Formula; Space group; Method; Remark; Energy of formation [eV/atom]
HfTiTe4; Imm2; TPSS; doubtful: it includes the strain energy of another functional's geometry; -0.56
trigonal In4Ga2N3As3; P3m1, no. 156; r2SCAN; -; -0.06
cubic Zr3Te; Pm-3m, no. 221; optB88-vdW; doubtful: it includes the strain energy of another functional's geometry; -0.28
orthorhombic CdPb3Te4; Pmm2, no. 25; PET-OMat-S (machine-learned potential); -; -0.37
orthorhombic Ti3N4; Pnma, no. 62; PET-MAD-S 1.6+D3(BJ) (machine-learned potential); -; -1.68
kesterite Cu2ZnGeTe4; -; SCAN+rVV10; -; -0.17
triclinic HfSe2Br2; P-1, no. 2; r²SCAN+D3(BJ); -; -1.35
cubic Ba2CdSeO6; Fm-3m, no. 225; SCAN; -; -1.99
D022 WNi3; -; MACE-MPA-0 (machine-learned potential); -; -0.08
KRbLaSbSe4; P2/m; PBEsol; -; -1.22
InAlBSb3; Pmn21; PET-OMAD-S (machine-learned potential); -; 0.18
orthorhombic Ag2SbOF5; Imm2, no. 44; AM05; -; -1.45
monoclinic Cs2HSeI; P2_1/m, no. 11; r²SCAN+D3(BJ); doubtful: it includes the strain energy of another functional's geometry; -1.29
triclinic Cs2Hg3Zr2S8; P-1, no. 2; MACE-MPA-0+D3(BJ) (machine-learned potential); -; -0.97
trigonal ordered Hf0.5Ti1.5SiC3; P3m1, no. 156; r²SCAN-L; -; -0.24
hexagonal YAgSi; P6_3mc, no. 186; PET-OMAD-S (machine-learned potential); -; -0.63
rhombohedral BaRhAg2; R3m, no. 160; HSE06; doubtful: it includes the strain energy of another functional's geometry; -0.11
BaRhAu2; R-3m; r²SCAN+SOC; -; -0.41
orthorhombic WNi; Pmma, no. 51; HSE06; -; 0.20
ZrTi2PtO; I4/mcm; r2SCAN; -; -1.67
ZnSb2Se; R3m; HSE06+D3(BJ); -; -0.26
trigonal SrMn2Sb2; P-3m1, no. 164; MS-B86bl; "not the ground state; doubtful: it relaxed to a cell whose proportions differ from the given one's by over 8%"; -0.39
WMo2S5Te; Cm; rVV10; -; -0.79
tetragonal PdNiSn; P4_2/mmc, no. 131; r2SCAN; -; -0.22